RPA@PBEsol//r²SCAN+rVV10 predicts that AlMe3 adsorbed on GaN(0001), with OH on three in four of the top Ga atoms and H2O on the rest (associative (non-dissociative) adsorption at 0.95 nm⁻²) (remark: not checked against measurements; the slab has an unscreened polarization field; counts from the monomer, though the vapour can be largely dimers; the surface is metastable, as it has a lower form; at best metastable, as a reacted form is lower in r2SCAN+rVV10) has an adsorption energy (negative if bound) of -1.04 eV. PBEsol ΔSCF on r²SCAN+rVV10 geometries gives an N atom (in C2H6N; bonded to 2 C, and to Al of the surface) of reacted SiMe2(NMe2)2 (split into C4H12NSi (on Al and O) and C2H6N (on Al)) on clean (0001)-oriented α-Al2O3 surface (at a coverage of 0.73/nm²) (remark: its lab check passed, but had no case like this; other products may be lower) a core-level N 1s binding energy (from the vacuum level of the adsorbate-free surface, calibrated to one measured line) of 402.21 eV. r2SCAN predicts that a Ga atom (bonded to 4 O; 3.44 Å from the defect) at an O vacancy holding one H (charge +1; as H on metal; the missing O was bonded to 2 Ga and 1 Zn; nearest metals Zn at 1.9 Å, Ga at 1.9 Å, Ga at 1.9 Å, Ga at 3.2 Å and Ga at 3.4 Å) in amorphous In-Ga-Zn oxide (In:Ga:Zn = 1:1:4) (remark: not checked against measurements; a learned potential made the glass; without the cell's charged background, about 0.2 eV higher per unit of positive charge; with the core hole its sign may differ) has an initial-state Ga 1s binding-energy shift (relative to its element's mean in the defect-free film) of 0.38 eV and an initial-state Ga 1s binding-energy shift (relative to the same atom without the defect) of 0.04 eV. RPBE//rev-vdW-DF2 predicts that Ni(111) with adsorbed CH3CHCHC (remark: the same calculation in rev-vdW-DF2 missed its lab check) has a formation energy (against CH4(g) and H2(g)) of 5.05 eV. CCSD(T)//ωB97X-D3(BJ) predicts that the gas-phase dissociative electron attachment e⁻ + WO(NMe2) → WO⁻ + NMe2 (remark: not checked against measurements) has a thermochemical threshold energy at 0 K of 2.51 eV. r²SCAN ΔSCF predicts that an In atom (with a share of the trapped electrons; neighbours O at 2.12, 2.17, 2.17 and 2.21 Å; nearest metal In at 2.84 Å; 3.59 Å from the defect) at interstitial H (charge -1; as a hydroxyl; nearest metals Ga at 2.6 Å, Ga at 2.6 Å, In at 2.8 Å, Ga at 3.1 Å and Ga at 3.1 Å) in amorphous ternary oxide containing indium and gallium in a mole ratio of 1 to 5 (remark: not checked against measurements; a learned potential made the glass; metals trap two of the electrons, and in HSE06 such forms are almost never as stable as charge +1; without the cell's charged background, about 0.2 eV higher per unit of positive charge) has a core-level In 3d binding-energy shift (relative to its element's mean in the defect-free film) of -0.63 eV. PBEsol ΔSCF on r²SCAN+rVV10 geometries predicts that a Si atom (in a molecule with no bond to the surface; bonded to N and 3 C; one of 2 alike) of intact adsorbed SiMe3(NHSiMe3) on non-crystalline SiO2 carrying 4.1 OH per nm² of surface (at a coverage of 0.69/nm²) (remark: not checked against measurements; one small patch, and a learned potential made the glass; the surface is metastable, as it has a lower form) has a core-level Si 2p3/2 binding-energy shift (relative to Si bonded to N and 3 C in gaseous SiMe3(NHSiMe3)) of -0.19 eV. r²SCAN+rVV10 predicts that the reaction Si-O + HF → Si-F + H-O of one molecule with one Si-O bond in amorphous Hf2Si2O5N2 (at one 1.64 Å bond picked for a low transition state and for a low product, with the attacked Si bonded to 3 O and 1 N, and the leaving O to 1 Si and 2 Hf at angles of 90° and 138° to the bond) (remark: barely checked against measurements; a learned potential made the glass; other bonds change too; probably about 0.2 eV too low, to judge by coupled cluster on molecules; the search is unsure in glasses with a metal; the attacked bond doesn't fully break) has a transition-state energy (relative to the free gas and the empty glass) of -0.50 eV and an activation barrier (from the molecule's lowest state beside the bond) of 0.12 eV. CCSD(T)//PBE0-D3(BJ) predicts that the gas-phase reaction AlH2(CH3) → Al(CH3) + H2 (remark: the same calculation in ωB97M-V missed its lab check) has a reaction enthalpy at 298 K of 112.1 kJ/mol. HSE06 on r²SCAN geometries predicts that a Zn atom (bonded to 4 O; to 5 O without the defect; 2.32 Å from the defect) at an O vacancy holding one H (charge -1; as H on metal; the missing O was bonded to 1 In, 1 Ga and 2 Zn; nearest metals Zn at 1.4 Å, Ga at 1.6 Å, Zn at 2.3 Å, In at 2.4 Å and Ga at 3.4 Å) in a-InGaZnO (In:Ga:Zn = 1:3:2) (remark: such values missed their lab check; a learned potential made the glass; it may ionize in a larger cell; metals trap two of the electrons, and in HSE06 such forms are almost never as stable as charge +1) has a quadrupole coupling C_Q of ⁶⁷Zn of 27.8 MHz. r²SCAN-D4//ωB97X-D3(BJ) predicts that the gas-phase dissociative ionization e⁻ + MeNHNH2 → CH3NHNH + H⁺ + 2 e⁻ (parent molecule: methylhydrazine) has a thermochemical threshold energy at 0 K of 16.79 eV. r2SCAN gives wurtzite GaN with 50% Y on the cation sublattice (stress-free, one Ga24Y24N48 SQS, homogeneous ferroelectric reversal along the path through the layered-hexagonal nonpolar reference) (remark: not checked against measurements) a switching barrier of 149.4 meV per formula unit and an energy of the reversed state relative to the start, with the dopants left in place of 12.8 meV per formula unit. ωB97X-D3(BJ) gives gaseous Nb(SH)⁺ (quartet, cation of: (sulfanyl)niobium) a Hirshfeld charge on the Nb atom of 0.99 e, a Hirshfeld charge on the sulfanyl ligand of 0.01 e, a Hirshfeld spin population on the Nb atom of 2.96 and a Hirshfeld spin population on the sulfanyl ligand of 0.04. B2GP-PLYP-D3(BJ)//ωB97X-D3(BJ) predicts that the splitting of a free SiClBr2 molecule into neutral SiClBr and Br fragments (remark: not checked against measurements) has a bond dissociation energy at 0 K of 2.19 eV. RPBE at r²SCAN's lattice gives a substitutional phosphorus impurity at the gallium site in β-gallium oxide (C2/m) (charge +2, at a 4-fold site of Ga, Cs symmetry, local vibrational mode: the 2nd highest of 4) (remark: its lab check passed, but had no case like this) a harmonic wavenumber of 944 cm-1. DD-r²SCAN gives interstitial hydrogen in wurtzite beryllium oxide (P6_3mc) (most stable geometry for each charge state) (remark: not checked against measurements) a lowest principal value of the elastic dipole (positive if it expands the crystal) (charge -1, Fermi level at the valence band top) of 8.9 eV, a middle principal value of the elastic dipole (positive if it expands the crystal) (charge -1, Fermi level at the valence band top) of 10.3 eV and a highest principal value of the elastic dipole (positive if it expands the crystal) (charge -1, Fermi level at the valence band top) of 10.3 eV. rev-vdW-DF2 predicts that Mo(111) with adsorbed CH3C(CH3)NH has a zero-point energy change on adsorption of -0.03 eV, a net Bader charge on the adsorbate of -0.83 e, a work function change on adsorption (one adsorbate per 1.2 nm²) of -0.46 eV and a highest harmonic wavenumber of the adsorbate of 3304 cm-1. r2SCAN predicts that a substitutional phosphorus impurity at the oxygen site in m-hafnium oxide (threefold-coordinated O site, charge state +5, P relaxed off-site into an interstitial–vacancy-like configuration) has a distance from P to Hf (the nearest Hf among the neighbors of P and of its starting site) of 2.56 Å, a stretching force constant between P and Hf (the nearest Hf among the neighbors of P and of its starting site) of 10.2 eV/Å², a distance from P to O (the 4th nearest O among the neighbors of P and of its starting site) of 2.74 Å, a stretching force constant between P and O (the 4th nearest O among the neighbors of P and of its starting site) of -0.1 eV/Å², a distance from P to Hf (the 2nd nearest Hf among the neighbors of P and of its starting site) of 2.79 Å and a stretching force constant between P and Hf (the 2nd nearest Hf among the neighbors of P and of its starting site) of 5.9 eV/Å². ωB97M-V/SMD//B3LYP-D4 predicts that the aqueous cleavage of the Si-H bond of Si(OSiH3)(SiH3)(OH)-H (a cluster model of silicon with oxygen) by OH⁻ (with 3 extra explicit water molecules and 1 M etchant, via an associative route) (remark: this method missed its lab check) has an electronic energy of the reactant complex relative to the separated reactants of -82.9 kJ/mol, an electronic energy of the first transition state relative to the separated reactants (Si-O forms and 2 H transfers) of -22.4 kJ/mol, an electronic energy of the first intermediate relative to the separated reactants (adduct) of -78.8 kJ/mol, an electronic energy of the second transition state relative to the separated reactants (Si-H breaks) of -44.4 kJ/mol, an electronic energy of the second intermediate relative to the separated reactants (with the bond broken and a new group on the center) of -56.2 kJ/mol and an electronic energy of the third transition state relative to the separated reactants (H transfer) of -51.6 kJ/mol. scalar-relativistic r²SCAN predicts that an isolated pair of neutral P and Rh atoms (lowest electronic state found, the interaction energy over the bare nuclei's repulsion) (remark: not checked against measurements) has a screening function (0.5 Å apart) of 0.0641, a screening function (0.6 Å apart) of 0.0440, a screening function (0.7 Å apart) of 0.0312, a screening function (0.8 Å apart) of 0.0221, a screening function (0.9 Å apart) of 0.0151 and a screening function (1 Å apart) of 0.0101. RPBE//rev-vdW-DF2 predicts that surface decomposition of CH3C(CH3)C(CH3)CH3* to CH3C(CH2)C(CH3)CH3* + H* on the Al termination of RuAl(100) (remark: not checked against measurements) has a reaction energy (each species adsorbed separately) of -0.43 eV. r²SCAN-D4//ωB97X-D3(BJ) gives the product complex of the gas-phase protolysis Ni(CH2CHCH2)Cp + HCl → NiCpCl + CH3CHCH2 (singlet) (remark: not checked against measurements) an enthalpy at 298 K relative to the separated reactants of -97.9 kJ/mol. PBE0-D3(BJ)//ωB97X-D3(BJ) predicts that the gas-phase dissociation SnMe2(OH) → SnMe2 + OH (remark: not checked against measurements) has a bond dissociation energy at 0 K of 2.80 eV. HISS gives O vacancy with added F near the amorphous SiO2/amorphous InGaZnO4 interface (model 2) (5.7 Å into the a-SiO2 from interface 2) (remark: one site in one model; one charge is only metastable; the same calculation in HSE06 missed its lab check) a transition level above valence band of amorphous InGaZnO4 (+1/0) of 4.28 eV, a transition level above valence band of amorphous InGaZnO4 (+1/-1) of 4.37 eV and a transition level above valence band of amorphous InGaZnO4 (0/-1) of 4.46 eV.